{"formula": "monoclinic HfO2", "case": "interstitial Li, charge 0, spin 1/2, about C1 symmetry, nucleus: Hf with 7 O at 2.03 to 2.25 Å, 3.65 Å from the atom with the most spin", "xc": "PBEsol on HSE06 geometries", "remark": "hardly checked against measurements for such a metal; this charge is never the stable one; the orbital term is left out, and may be large; the isotropic part lacks core polarization", "isotropic ¹⁷⁷Hf hyperfine coupling a [MHz]": 7.73, "axial ¹⁷⁷Hf hyperfine coupling b (A∥ = a + 2b) [MHz]": -0.35}